Crystal	Case	Method	Remark	Result
oxygen vacancy (V_O) in the vicinity of the Al2O3/Al0.25Ga0.75N(0001) interface	interface 1 between Al0.25Ga0.75N (Ga face, (0001)) and amorphous Al2O3, 3.6 Å into the Al2O3, 3 Al nearest neighbours	TASK	one site in one model; a metastable level in HSE06; includes a wider rearrangement of the stack; not converged with the cell's size; a lower structure may be missing; the same calculation in HSE06 missed its lab check	E(+2/+1) − E_V, with E_V of Al0.25Ga0.75N 2.73 eV
Ga dangling bond (backed by three N) with added H near the interface of SiO2 on the polar faces of Al0.25Ga0.75N	Al0.25Ga0.75N side of interface 1 with SiO2 (Al0.25Ga0.75N(0001), metal polarity), distance 0.5 Å	r2SCAN	one site in one model; a lower structure may be missing; the passivant doesn't stay bonded at the defect; the defect moves or rebonds away from this site; the same calculation in HSE06 missed its lab check	E(+2/0) − E_V, with E_V of Al0.25Ga0.75N 1.34 eV
two-Si-backed N dangling-bond trap near Si3N4 on polar-face Al0.25Ga0.75N	a-Si3N4/Al0.25Ga0.75N(000-1) N-face, interface 2, 3.4 Å into the a-Si3N4	HISS	one site in one model; the defect moves or rebonds away from this site; the same calculation in HSE06 missed its lab check	E(+1/0) − E_V, with E_V of Al0.25Ga0.75N 1.84 eV